Compound & Symmetry & System & Functional & Remark & Result \\
\hline
MgAg2GeSe4 & #121 & - & PBEsol & doubtful: the gap is so narrow that the bands may be crossed or inverted & computed band gap Eg 0.09 eV \\
Sc2PdAg & #225 & - & r2SCAN & - & D(E) averaged from about 0.2 eV below to about 0.2 eV above EF 0.711 states/eV per atom; average Fermi velocity 5.341 10⁵ m/s \\
SrRuTeO6 & #149 & 5 GPa & HSE06 & - & (V − V0)/V0 -4.765 % \\
In2GaAsSb2 & P-4m2 & - & HSE06 & - & V/N 30.6 A^3/atom \\
Fe2AlGaGe2 & #99 & - & HISS & doubtful: the cells may be in different spin or electronic states, so their differences needn't come from the stated change & D(E) averaged from about 0.4 eV below to about 0.4 eV above EF 0.232 states/eV per atom; highest Γ-point phonon frequency of the simulation cell 368.8 cm^-1; energy of mixing ΔE_mix (reference states: FeAlGe and FeGaGe, both in space group P4/nmm) -7.150 meV/atom \\
RbKTl2BrCl3 & Pm & - & r2SCAN & without LO-TO splitting & highest-frequency Γ mode without LO–TO splitting 147 cm^-1 \\
MnNi2Pt9 & #164 & - & MACE-MPA-0 (machine-learned potential) & - & B0 236 GPa \\
ScCuSnS3 & #40 & - & PBEsol & - & softest optical mode frequency at q = 0 (negative if unstable) 35.06 cm^-1 \\
Ba4LiZn & P4/mmm & - & HSE03+SOC & - & computed band gap Eg 0.00 eV \\
HfCuGe & #129 & - & PBEsol & - & basal-plane resistivity due to electron-phonon scattering at 300 K 11.56 uOhm cm; c-axis ρe-ph at 300 K 13.12 uOhm cm; electron-phonon coupling constant λ 0.234; electronic mean free path at T = 300 K 12.25 nm \\
YTi2N3 & #139 & 6 GPa & PBEsol & without LO-TO splitting & highest-frequency Γ mode without LO–TO splitting 626 cm^-1 \\
1T-HfSe2 & - & uniaxial strain ∥ [0001]: -1% & PET-OMat-S+D3(BJ) (machine-learned potential) & - & V/N 24.1 A^3/atom \\